Simulation summary

Crystal & Symmetry & Method & Result \\
\hline
CaFeV(P₂O₇)₂ & P1, no. 1 & r²SCAN+U & number of 3d electrons per iron atom in filled states 5.6; occupied Fe 3d band center relative to the valence band maximum -7.07 eV; number of 3d electrons per vanadium atom in filled states 3.0; occupied V 3d band center relative to the valence band maximum -2.20 eV; number of 3p electrons per phosphorus atom in filled states 1.1; occupied P 3p band center relative to the valence band maximum -6.74 eV \\
BiWSbO₆ & C2, no. 5 & r2SCAN meta-GGA & energy spacing of the two uppermost valence bands 0.08 eV \\
Na₂NiAlO₄ & P2/m, no. 10 & r²SCAN+U & cell volume per atom 10 Å3/atom \\
La₄MgTi₃O₁₂ & P1̄, no. 2 & r²SCAN+U & mean Bader atomic volume of lanthanum 17.6 Å^3; mean Bader atomic volume of magnesium 4.5 Å^3; mean Bader atomic volume of titanium 7.4 Å^3; mean Bader atomic volume of oxygen 12.7 Å^3 \\
Ag3Au2 & Immm & r2SCAN meta-GGA & formation energy per atom -0.1 eV/atom \\
Pd2Au2Sn & Imma & r2SCAN meta-GGA & imaginary part of the interband dielectric function at 0.5 eV 61; imaginary part of the interband dielectric function at 0.75 eV 36; imaginary part of the interband dielectric function at 1 eV 28; imaginary part of the interband dielectric function at 1.25 eV 18; imaginary part of the interband dielectric function at 1.5 eV 15; imaginary part of the interband dielectric function at 2 eV 13 \\
PbCd₂MnO₆ & P2₁/c, no. 14 & r²SCAN+U & electric field gradient (EFG) Vzz at lead nuclei 7.96 ×10²¹ V/m²; Pb-site field-gradient asymmetry parameter 0.50; electric field gradient (EFG) Vzz at cadmium nuclei -7.10 ×10²¹ V/m²; Cd-site field-gradient asymmetry parameter 0.34; electric field gradient (EFG) Vzz at manganese nuclei 1.13 ×10²¹ V/m²; Mn-site field-gradient asymmetry parameter 0.05 \\
Sr₂AgGe₂ & C2/m, no. 12 & r2SCAN meta-GGA & unscreened free-carrier plasma energy ħω_p 2.55 eV; unscreened plasma energy (minimum over polarisation directions) 1.55 eV; energy of the lowest plasmon mode 12.22 eV; solar absorptance of an opaque sample 58 %; visible transmittance T_vis at a film thickness of 10 nm 32 %; energy width ΔE of the hyperbolic window 0.05 eV \\
PdInGa2 & Cmcm & r2SCAN meta-GGA & reflectance at a wavelength of 450 nm 74 %; reflectance at a wavelength of 550 nm 72 %; reflectance at a wavelength of 633 nm 72 %; reflectance at a wavelength of 650 nm 72 % \\
HgIn4P4S & R3m & r²SCAN+rVV10 & electron band mass 0.09 m₀ \\
LiCdZnF₆ & P4₂nm, no. 102 & r2SCAN meta-GGA & net magnetic moment μ 0.1 μB/atom \\
C₈H₇CuF₃N₄O₄S & Cc, no. 9 & HSE06 hybrid DFT & highest Cu on-site moment magnitude within atom-centered spheres 0.74 μ_B \\